We ran r²SCAN+rVV10 on Ag2 Ge1 Hg2 O5 [No. 5] (without spin polarization) and found that its formation energy per atom is -0.78 eV/atom.
We ran r²SCAN+rVV10 on Nb1 P2 Se7 [No. 22] and found that its formation energy per atom is -0.35 eV/atom.
When Mo2 O4 Sr1 [No. 59] is calculated with DFT-r2SCAN, the formation energy per atom is -2.17 eV/atom.
We ran DFT-r2SCAN on B1 Ru2 V1 [No. 2] and found that its formation energy per atom is -0.40 eV/atom.